Simulation summary

[BEEF-vdW on rev-vdW-DF2 geometries] bare W(110), ordered monolayer of the carboxylic acid C7H5F9O2 (R-COOH → RCOO* + ½ H2, R = 1H,1H,2H,2H-perfluorohexyl), 2.83 molecules per nm², 1 per cell (remark: this kind of calculation missed its lab check; such changes were mostly too negative; a carboxylate has bent over, and binds through its carbon too): ΔWF upon coating = 0.11 eV